Calculated properties

With r²SCAN+U shifted to the HSE06 gap, we obtain for CrGaF5 (C2/c) a long-wavelength limit of the optical refractive index n∞ of 1.46, an ε_inf of 2.13, an index of refraction at 589 nm of 1.47, a static electronic birefringence of 0.011, an optical birefringence at 589 nm of 0.009 and an Abbe's number of 74.

Calculations on BiBO3 (P2_1/c) with r²SCAN shifted to the HSE06 gap + spin-orbit coupling yield a long-wavelength limit of the optical refractive index n∞ of 2.07, an ε_inf of 4.29, an index of refraction at 589 nm of 2.14, a static electronic birefringence of 0.084, an optical birefringence at 589 nm of 0.090 and an Abbe's number of 22.

Calculations on C14H20N2NaO2P (Cc) with r²SCAN+rVV10 shifted to the HSE06 gap yield a long-wavelength limit of the optical refractive index n∞ of 1.72, an ε_inf of 2.94, an index of refraction at 589 nm of 1.77, a static electronic birefringence of 0.177, an optical birefringence at 589 nm of 0.225 and an Abbe's number of 15.

Calculations on ZnCrTiP3O12 (R3c) with r²SCAN+U shifted to the HSE06 gap yield a long-wavelength limit of the optical refractive index n∞ of 1.79, an ε_inf of 3.21, an index of refraction at 589 nm of 1.83, a static electronic birefringence of 0.036, an optical birefringence at 589 nm of 0.038 and an Abbe's number of 30.

Calculations on C30H20Co2N6O8 (P-1) with r²SCAN+rVV10 shifted to the HSE06 gap yield a long-wavelength limit of the optical refractive index n∞ of 1.82, an ε_inf of 3.32, an index of refraction at 589 nm of 1.88, a static electronic birefringence of 0.433, an optical birefringence at 589 nm of 0.497 and an Abbe's number of 17.

With r²SCAN+rVV10 shifted to the HSE06 gap, we obtain for Ac2PrNa3Te6 (C2/m) a long-wavelength limit of the optical refractive index n∞ of 2.53, an ε_inf of 6.41, an index of refraction at 589 nm of 2.83, a static electronic birefringence of 0.116, an optical birefringence at 589 nm of 0.182 and an E_onset (direct absorption, α = 1/μm) of 2.74 eV.

Calculations on Na3MoN3 (Cc) with r²SCAN shifted to the HSE06 gap yield a long-wavelength limit of the optical refractive index n∞ of 2.25, an ε_inf of 5.06, an index of refraction at 589 nm of 2.42, a static electronic birefringence of 0.024, an optical birefringence at 589 nm of 0.072 and an E_onset (direct absorption, α = 1/μm) of 2.73 eV.

With r²SCAN shifted to the HSE06 gap, we obtain for elpasolite AlNaK2H6 a long-wavelength limit of the optical refractive index n∞ of 1.73, an ε_inf of 2.98, an index of refraction at 589 nm of 1.76, an Abbe's number of 27, an E_onset (direct absorption, α = 1/μm) of 5.20 eV and a calculated onset energy in excess of the band gap Eg of 1.71 eV.